When Cu on Si's site in 3C-SiC [F-43m] (neutral, 3 unpaired electrons) is calculated with r2SCAN + T-matrix and Boltzmann transport (remark: this method missed its lab check; leaves out scattering by the defect's spin or reorientation; may not be converged in the phonon mesh), the lattice thermal conductivity at 300 K (1e17 defects/cm³) is 503 W/(m K), the lattice thermal conductivity at 300 K (1e18 defects/cm³) is 485 W/(m K), the lattice thermal conductivity at 300 K (1e19 defects/cm³) is 406 W/(m K), the lattice thermal conductivity at 300 K (1e20 defects/cm³) is 239 W/(m K) and the lattice thermal conductivity at 300 K (1e21 defects/cm³) is 107 W/(m K).